DFT results

Ti2Si3Se (space group #63)
functional: r²SCAN+rVV10
E_form: -0.8 eV atom⁻¹